DFT results

When a (11-20)-oriented MgScCu2Ga2 surface (space group P-3m1, No. 164) (8.5 Å slab) is calculated with HISS+SOC, the work function is 4.2 eV.
When Zn3Sn2SiO9 (space group C2, No. 5) is calculated with PBEsol (remark: doubtful), the hole conductivity effective mass (directional harmonic mean) is 1.805 m_e.